Q: What does r2SCAN+D3(BJ) give for a Va$_\text{V}$[0] center in Ta$_4$VN$_5$ in P-6m2 (40-atom supercell, referenced to the pure elements)?
A: The formation energy is 4.26 eV.

Task: estimate the LAK result for a V$_\text{K}$[0] center in K$_2$NaRhH$_6$ in P-3m1 (30-atom supercell, referenced to the pure elements) (remark: doubtful: it includes the strain energy of another functional's geometry).
Answer: formation energy 3.63 eV

Task: estimate the BLYP result for a neutral Pd vacancy in pyrite-type PdN2 in Pa-3 (48-atom cell, Pd-rich) (remark: doubtful: it includes the strain energy of another functional's geometry).
Answer: formation energy -0.06 eV

Q: What does DFT (r2SCAN) give for a Fe$_\text{Ge}$[0] center in Ti$_6$FeGe$_2$ in P-62m (27-atom supercell, referenced to the pure elements) (remark: doubtful: the cell isn't fully relaxed)?
A: The formation energy is 2.30 eV.

Q: What does hybrid DFT (HSE06) give for a V$_\text{Se}$[0] center (site 2 of 2) in Y$_6$SiAs$_2$Se$_3$ in C2/m (36-atom supercell, referenced to the pure elements) (remark: doubtful: it includes the strain energy of another functional's geometry)?
A: The formation energy is 4.56 eV.

Q: What does DFT (r2SCAN) give for a Sc$_\text{Zr}$[0] center in ScZrTaO$_6$ in P4$_2$nm (36-atom supercell, referenced to the pure elements)?
A: The formation energy is 2.49 eV.

Task: estimate the DFT-PBEsol result for a H$_\text{i}$[0] center in Rh$_3$Zn in P6$_3$/mmc (Rh-rich environment, 24 atoms per supercell).
Answer: formation energy -0.21 eV

Q: What does r2SCAN+D3(BJ) give for a neutral O vacancy in Sr2GaTaO6 in Fm-3m (40-atom cell, from the pure elements)?
A: The formation energy is 5.96 eV.